Calculated properties

Within DFT-r2SCAN, CrThO4(IO3)2 (space group P212121) is found to have an I 5p PDOS per atom integrated over occupied states of 2.2, a centroid of the occupied I 5p PDOS (E_VBM = 0) of -5.05 eV, an O 2p PDOS per atom integrated over occupied states of 4.8 and a centroid of the occupied O 2p PDOS (E_VBM = 0) of -2.14 eV.
BaAg2AlF8 (space group P-1) was studied in DFT-r2SCAN, where its F 2p PDOS per atom integrated over occupied states equals 5.7 and its centroid of the occupied F 2p PDOS (E_VBM = 0) equals -3.60 eV.
Within r²SCAN+rVV10, BaTaSbS6 (space group P312) is found to have a S 3p PDOS per atom integrated over occupied states of 4.7 and a centroid of the occupied S 3p PDOS (E_VBM = 0) of -1.93 eV.
Within r²SCAN+U, Ca2Cu(PO4)2 (space group P-1) is found to have a Cu 3d PDOS per atom integrated over occupied states of 9.2, a centroid of the occupied Cu 3d PDOS (E_VBM = 0) of -3.18 eV, a P 3p PDOS per atom integrated over occupied states of 1.0, a centroid of the occupied P 3p PDOS (E_VBM = 0) of -5.04 eV, an O 2p PDOS per atom integrated over occupied states of 5.1 and a centroid of the occupied O 2p PDOS (E_VBM = 0) of -2.81 eV.
Within DFT-r2SCAN, Mn2Pd5Si (space group Pbam) is found to have a Mn 3d PDOS per atom integrated over occupied states of 5.4, a centroid of the occupied Mn 3d PDOS (EF = 0) of -3.35 eV, a Pd 4d PDOS per atom integrated over occupied states of 9.4, a centroid of the occupied Pd 4d PDOS (EF = 0) of -3.55 eV, a Si 3p PDOS per atom integrated over occupied states of 2.9 and a centroid of the occupied Si 3p PDOS (EF = 0) of -4.54 eV.
IrInSn3 (space group Pmma) was studied in DFT-r2SCAN, where its Ir 5d PDOS per atom integrated over occupied states equals 8.2, its centroid of the occupied Ir 5d PDOS (EF = 0) equals -3.04 eV, its In 5s PDOS per atom integrated over occupied states equals 1.2, its centroid of the occupied In 5s PDOS (EF = 0) equals -5.89 eV, its In 5p PDOS per atom integrated over occupied states equals 1.9 and its centroid of the occupied In 5p PDOS (EF = 0) equals -3.87 eV.
ScTiAl (space group P63/mmc) was studied in DFT-r2SCAN, where its Sc 3d PDOS per atom integrated over occupied states equals 1.9, its centroid of the occupied Sc 3d PDOS (EF = 0) equals -1.39 eV, its Ti 3d PDOS per atom integrated over occupied states equals 2.9, its centroid of the occupied Ti 3d PDOS (EF = 0) equals -1.16 eV, its Al 3p PDOS per atom integrated over occupied states equals 2.7 and its centroid of the occupied Al 3p PDOS (EF = 0) equals -1.99 eV.
Fr3Sb5O9 (space group P31m) was studied in r²SCAN+rVV10, where its Sb 5s PDOS per atom integrated over occupied states equals 1.4, its centroid of the occupied Sb 5s PDOS (E_VBM = 0) equals -6.09 eV, its Sb 5p PDOS per atom integrated over occupied states equals 1.7, its centroid of the occupied Sb 5p PDOS (E_VBM = 0) equals -3.10 eV, its O 2p PDOS per atom integrated over occupied states equals 5.0 and its centroid of the occupied O 2p PDOS (E_VBM = 0) equals -2.44 eV.
Within DFT-r2SCAN, PdPt15Cu4 (space group P4/mmm) is found to have a Pd 4d PDOS per atom integrated over occupied states of 9.3, a centroid of the occupied Pd 4d PDOS (EF = 0) of -2.79 eV, a Pt 5d PDOS per atom integrated over occupied states of 9.0, a centroid of the occupied Pt 5d PDOS (EF = 0) of -3.41 eV, a Cu 3d PDOS per atom integrated over occupied states of 9.7 and a centroid of the occupied Cu 3d PDOS (EF = 0) of -2.29 eV.
Within DFT-r2SCAN, RbRhIO6 (space group P312) is found to have a Rb 4p PDOS per atom integrated over occupied states of 6.0, a centroid of the occupied Rb 4p PDOS (E_VBM = 0) of -8.99 eV, a Rh 4d PDOS per atom integrated over occupied states of 6.9, a centroid of the occupied Rh 4d PDOS (E_VBM = 0) of -3.20 eV, an I 5p PDOS per atom integrated over occupied states of 1.5 and a centroid of the occupied I 5p PDOS (E_VBM = 0) of -6.99 eV.
PrMn6Sn6 (space group Immm) was studied in DFT-r2SCAN, where its Pr 5d PDOS per atom integrated over occupied states equals 2.6, its centroid of the occupied Pr 5d PDOS (EF = 0) equals -2.48 eV, its Mn 3d PDOS per atom integrated over occupied states equals 5.6, its centroid of the occupied Mn 3d PDOS (EF = 0) equals -3.01 eV, its Sn 5s PDOS per atom integrated over occupied states equals 1.5 and its centroid of the occupied Sn 5s PDOS (EF = 0) equals -7.67 eV.
Within DFT-r2SCAN, Nb4C2BiS (space group P-6m2) is found to have a Bi 6p PDOS per atom integrated over occupied states of 3.3, a centroid of the occupied Bi 6p PDOS (EF = 0) of -3.81 eV, a S 3p PDOS per atom integrated over occupied states of 4.5 and a centroid of the occupied S 3p PDOS (EF = 0) of -5.82 eV.
Within DFT-r2SCAN, Sr2Ir4GeAs3 (space group P-4m2) is found to have an Ir 5d PDOS per atom integrated over occupied states of 8.1, a centroid of the occupied Ir 5d PDOS (EF = 0) of -3.10 eV, a Ge 4s PDOS per atom integrated over occupied states of 1.5, a centroid of the occupied Ge 4s PDOS (EF = 0) of -9.28 eV, a Ge 4p PDOS per atom integrated over occupied states of 2.9 and a centroid of the occupied Ge 4p PDOS (EF = 0) of -3.88 eV.
Zr6Fe2Al (space group Immm) was studied in DFT-r2SCAN, where its Zr 4d PDOS per atom integrated over occupied states equals 3.1, its centroid of the occupied Zr 4d PDOS (EF = 0) equals -1.65 eV, its Fe 3d PDOS per atom integrated over occupied states equals 6.8, its centroid of the occupied Fe 3d PDOS (EF = 0) equals -2.23 eV, its Al 3p PDOS per atom integrated over occupied states equals 2.5 and its centroid of the occupied Al 3p PDOS (EF = 0) equals -2.20 eV.
Na3Cd2AuO6 (space group C2/m) was studied in DFT-r2SCAN, where its Cd 4d PDOS per atom integrated over occupied states equals 9.9, its centroid of the occupied Cd 4d PDOS (E_VBM = 0) equals -6.43 eV, its Au 5d PDOS per atom integrated over occupied states equals 8.2, its centroid of the occupied Au 5d PDOS (E_VBM = 0) equals -5.33 eV, its O 2p PDOS per atom integrated over occupied states equals 5.1 and its centroid of the occupied O 2p PDOS (E_VBM = 0) equals -2.11 eV.
Within DFT-r2SCAN, fluorite-type gold dialuminide is found to have an Au 5d PDOS per atom integrated over occupied states of 9.5, a centroid of the occupied Au 5d PDOS (EF = 0) of -6.29 eV, an Al 3p PDOS per atom integrated over occupied states of 2.2 and a centroid of the occupied Al 3p PDOS (EF = 0) of -3.80 eV.